DFT results

compound, space group, case, functional, workfunction [eV]
Lu6RhBi2, P-62m, (10-10) surface, r2SCAN meta-GGA, 3.3
Y2In, P6_3/mmc, (0001) facet, r2SCAN+rVV10, 2.9
Ta2Mo, I4/mmm, (103) facet, r2SCAN meta-GGA, 4.8
NiAs-type IrSb, -, (11-20) facet, r2SCAN meta-GGA, 5.0